{"compound": "hexagonal WS2(0001)/rhombohedral SrNiF6(11-20) interface", "method": "r2SCAN+rVV10 with HSE06 band edges", "valence band offset (WS2 relative to SrNiF6) [eV]": 3.11, "conduction band offset (WS2 relative to SrNiF6) [eV]": 0.78}